Formula	Case	Method	Remark	Quadrupole coupling C_Q of ¹⁷O [MHz]	Field-gradient asymmetry η
amorphous InGaZnO4 (a-InGaZnO4)	O atom (bonded to 2 In, 1 Ga and 1 Zn; 3.55 Å from the defect) at an O vacancy holding one H (charge +1; as H on metal; the missing O was bonded to 1 In and 3 Ga; nearest metals Ga at 2.0 Å, Ga at 2.3 Å, Ga at 2.4 Å, In at 2.5 Å and Ga at 3.7 Å)	r²SCAN	such values missed their lab check; a learned potential made the glass	-3.01	0.44